Computed values

* polar orthorhombic HfO2 in Pca21, No. 29, Zr_Hf–O_i pair, charge -1, spin 1/2, about C1 symmetry, nucleus: Hf with 8 O at 2.02 to 2.88 Å, 2.88 Å from the atom with the most spin: r²SCAN on HSE06 geometries (remark: this charge is never the stable one; the electron may be partly the host's own) ∫(ρ↑ − ρ↓) dV over the atom's Voronoi cell -0.008 electrons